First-principles data

1. macedonite (PbTiO3), +3% biaxial strain in the (110) plane: r²SCAN strain energy 12.51 meV/atom, mean in-plane stress σ_∥ (positive = tensile) 5.213 GPa
2. ordered Mg0.25Hg0.75S (space group No. 156), +2.25% shear strain between [1-100] and [0001]: r²SCAN+D3(BJ) strain energy 0.499 meV/atom, τ 0.287 GPa
3. rock-salt GaN, +2% uniaxial strain along [001]: GFN1-xTB (tight binding) strain energy 2.335 meV/atom, tension-positive uniaxial stress 3.048 GPa
4. In4AlAs4Sb (space group R3m), +2.25% shear strain between [1-100] and [11-20]: LDA strain energy 1.377 meV/atom, τ 0.713 GPa
5. Ga2NAs (space group P3m1), +1.5% biaxial strain in the (11-20) plane: r²SCAN strain energy 3.815 meV/atom, mean in-plane stress σ_∥ (positive = tensile) 2.624 GPa
6. ordered Mg0.5Zn0.5O (space group No. 160), -2% biaxial strain in the (0001) plane: LDA strain energy 8.648 meV/atom, mean in-plane stress σ_∥ (positive = tensile) -5.545 GPa
7. PbHfO3 (space group No. 160), -2.25% biaxial strain in the (0001) plane, other dimensions held: LDA strain energy 18.48 meV/atom, mean in-plane stress σ_∥ (positive = tensile) -10.14 GPa
8. 3R-CuAlO2, +2% uniaxial strain along [0001], other dimensions held: AM05 strain energy 6.332 meV/atom, tension-positive uniaxial stress 10.69 GPa
9. Cs2AgAs (space group No. 63), +4.5% biaxial strain in the (001) plane, other dimensions held: PBEsol strain energy 16.75 meV/atom, mean in-plane stress σ_∥ (positive = tensile) 1.479 GPa
10. Sc2RuPt (space group No. 123), +2% biaxial strain in the (100) plane: HSE06 strain energy 13.38 meV/atom, mean in-plane stress σ_∥ (positive = tensile) 6.250 GPa
11. vacancy-ordered double perovskite Rb2SnCl6, +2% uniaxial strain along [001]: MACE-MPA-0 (machine-learned potential) strain energy 0.379 meV/atom, tension-positive uniaxial stress 0.202 GPa
12. TiO2 (space group No. 33), +1% uniaxial strain along [010]: PET-OMAD-S (machine-learned potential) strain energy 0.273 meV/atom, tension-positive uniaxial stress 0.359 GPa